Within rev-vdW-DF2, H₂O adsorbed on a (101̄5) ruthenium surface already carrying 1.8 ethylcyclopentadienyl ligands per square nanometer (surface cell area 1.69 nm²) is found to have a shortest O–Ru bond length between adsorbate and surface of 2.31 Å and a longest oxygen-hydrogen bond length in the adsorbate of 0.99 Å.